DFT results

- TaSCl3 (space group P-1), compare: mixture: PBE E<sub>g</sub> (PBE) 2.12 eV